Formula & System & Method & Remark & Log10 of the zero-point-corrected reverse rate per second (at 125 °C) & Log10 of the zero-point-corrected reverse rate per second (at 400 °C) \\
\hline
SiO$_{2}$ layer on Si(001) (model no. 2) & Si dangling bond (backed by three Si, a centre of the Pb family) near the interface, 1.2 Å into the Si from interface 2, total charge 0, reaction: Si-H + NH3 → Si-NH2 + H2 & r2SCAN + transition-state theory with a kT/h prefactor & one path at one site in one model; the bonds that change differ from those named; the products have a lower arrangement; not checked against measurements & 6.0 & 9.1 \\